DFT results

| formula | space group | case | theory | remark | result |
|---|---|---|---|---|---|
| amorphous In-Ga-Zn-O (In:Ga:Zn = 5:1:6) | - | Zn atom (bonded to 5 O; 3.20 Å from the defect) at interstitial H (charge -1; as H on metal; nearest metals In at 1.8 Å, Zn at 2.2 Å, Zn at 2.5 Å, Zn at 3.2 Å and In at 3.3 Å) | r²SCAN | such values missed their lab check; a learned potential made the glass; usually not the lowest form at this charge | ⁶⁷Zn quadrupole coupling C_Q (eQV_zz/h) -21.9 MHz; η_Q 0.17 |
| Hf_W–H_ad defect pair in a free-standing trigonal-prismatic (2H) WS₂ monolayer | - | - | r2SCAN+rVV10 | the same atoms are lower as another defect; a lower bound, as the guest's own compounds aren't counted; not checked against measurements | defect formation energy (DFE) at q = 0, W-rich, with Hf relative to hcp Hf and H relative to H₂ gas -0.26 eV; defect formation energy (DFE) at q = 0, S-rich, with Hf relative to hcp Hf and H relative to H₂ gas -2.80 eV |
| gallium arsenide (GaAs) | F4̄3m, No. 216 | uniaxial tension along [111] superimposed on a constant hydrostatic pressure of 4 GPa, other stress components relaxed, stress and strain relative to the hydrostatic state | RPBE | - | σ_true at 1% tensile strain 1.29 GPa; σ_true at 2.5% tensile strain 3.18 GPa; σ_true at 5% tensile strain 6.14 GPa; σ_true at 7.5% tensile strain 8.75 GPa; σ_true at 10% tensile strain 11.0 GPa; σ_true at 12.5% tensile strain 12.7 GPa |
| tantalum carbide (TaC) | Fm3̄m, No. 225 | interstitial chlorine diffusion, at rest Cl takes a site of C and pushes that atom out, under 1 bar each of HCl and H2, as if the solution stayed dilute and no compound formed | r2SCAN + harmonic transition-state theory | not checked against measurements; the small cell strains the interstitial, raising its energy; the small cell strains the saddle, raising its energy; a lower path may have been missed | log₁₀[Φ/(atoms m⁻¹ s⁻¹)] at 100 °C -155.2; log₁₀[Φ/(atoms m⁻¹ s⁻¹)] at 400 °C -78.4; log₁₀[Φ/(atoms m⁻¹ s⁻¹)] at 800 °C -42.8 |
| Si–N bond rupture upon HCl attack on the silicon nitride model compound Si(NHSiH₃)₂F-NHSiH₃ in aqueous media | - | with 3 extra water molecules treated explicitly, 1 mol L⁻¹ preassembled etchant, via an associative pathway | ωB97M-V/C-PCM//B3LYP-D4 | this method missed its lab check; the change with temperature is unreliable; ωB97M-V's Si-N barriers are far below those from measured etch rates | per-bond log10 TST rate (rate in s⁻¹) for 1 M preassociated etchant at T = 80 °C 1.1 |
| monoclinic (P21/c) HfO2 with Te on 12.5% of the cation sites | - | stress-free, one quasi-random Hf28Te4O64 cell | LDA | - | mean static k value at fixed strain 21.1; lowest principal clamped static permittivity ε^S 18.2; intermediate principal static dielectric constant at constant strain 21.6; highest principal static k value at fixed strain 23.6 |
| Ru in place of one Ni atom 3.3 Å below the Ni/Si-terminated NiSi(010) surface | - | axes b < a < c | rev-vdW-DF2 | - | Ru z-coordinate relative to the top atoms of the clean slab (positive towards vacuum) -3.29 Å; Ru offset from the lattice site 0.05 Å; r(Ru–nearest Si) 2.32 Å; r(Ru–nearest Ni) 2.72 Å; QTAIM charge of Ru -1.02 e; greatest distance moved by a host atom 0.10 Å |
| the reaction MoF6* → MoF5* + F* on Si-terminated tetragonal MoSi2(112) precovered with 9.7 F per nm² | - | 1.24 nm² cell | harmonic transition-state theory on r2SCAN+rVV10//rev-vdW-DF2 | the same calculation in rev-vdW-DF2 missed its lab check on clean surfaces' barriers; the barrier may be too high, as the path starts above the reactants' lowest state; the surface itself rearranges; the layer rearranges into a higher form than its reference, and a lower one may exist; may include a further rebuilding of the surface; any barrier to entering the layer is left out | log10 of the reactive uptake coefficient at 300 °C, excluding site blocking by the layer 0.0 |
| 4H-SiC(0001) slab with each top Si singly terminated by OH, after one-for-one replacement of OH with Cl to a coverage of 6.1 Cl/nm² | - | removal of one surface atom as SiCl4(g), A = 0.98 nm² per surface cell | HSE06//r2SCAN+rVV10 | not checked against measurements; an upper bound; on the hexagonally stacked one of this polytype's two terraces; the starting surface has a lower form | E_rem, lowest value among the sites found, any ligands sourced from the surface 7.05 eV |
| aluminum nitride (AlN) | P6₃mc, No. 186 | cleavage fracture on a (101̄0) plane decorated with Y_Al substitutional defects, wurtzite, 1.62 Y atoms/nm² (1 per 4 primitive surface cells), charge-neutral supercell, cleaved across an interlayer spacing of 1.79 Å, both faces terminated by Al and N | r²SCAN | on a k-mesh that may miss the band edges | theoretical electronic band gap (cleaved without relaxation, surfaces far apart) 1.43 eV |
| the aqueous cleavage of the Ge-Si bond of Ge(SiH3)(OH)2-SiH3 (a cluster model of SiGe) by HF2⁻ | - | no further explicit waters, etchant at 1 mol/L, associative path | LC-ωPBE-D3(BJ)/SMD//B3LYP-D4 | this method missed its lab check; the change with temperature is unreliable; with so few waters the separated reactants lie too high, so the etchant seems too reactive; ωB97M-V's barriers for Ge and SiGe are far above those from measured etch rates | log10(k_Eyring/s⁻¹) per bond at 80 °C with 1 mol/L etchant -8.3 |
| gas-phase SiH₄ activation by NiCl₂ through oxidative addition to yield NiH(SiH₃)Cl₂ | - | - | ωB97X-D3(BJ) | - | first reactant's Hirshfeld charge on nickel 0.41 e; d(Si–H) of the reacting bond in the second reactant 1.48 Å; MBO(Si–H) for the reacting bond in the second reactant 0.96; Hirshfeld atomic charge q(Si) in the second reactant 0.29 e |
| HfO₂:Si,Ce (6.25 and 6.25 cat%, respectively) in the monoclinic P21/c phase | - | zero external stress, random alloy modelled by one Hf₂₈Si₂Ce₂O₆₄ SQS | r2SCAN+rVV10 | - | theoretical density 9.507 g/cm^3; effective IR-active phonon frequency 335 cm^-1 |
| decomposition of adsorbed CH₃C(C)CH to adsorbed CH₃CC and adsorbed CH on Al/Sc-terminated Al₃Sc(111) | - | - | rev-vdW-DF2 | this method missed its lab check | forward activation barrier from the adsorbed reactant 1.28 eV |
| InGaZnO₄ quenched into the amorphous state at 270 K ps⁻¹ | - | O atom (bonded to 2 Ga and 1 Zn; 3.89 Å from the defect) at an O vacancy holding two H (charge 0; as two H on metals; the missing O was bonded to 2 In, 1 Ga and 1 Zn; nearest metals Ga at 1.8 Å, In at 2.2 Å, In at 2.3 Å, Zn at 2.3 Å and In at 3.6 Å) | LAK on r2SCAN geometries | such values missed their lab check; a learned potential made the glass | ¹⁷O quadrupole coupling C_Q (eQV_zz/h) 5.27 MHz |
| gas-phase dissociation SnMe2(OMe) → SnMe(OMe) + CH3 | - | - | B2GP-PLYP-D3(BJ)//ωB97X-D3(BJ) | not checked against measurements | dissociation energy at 0 K 1.14 eV |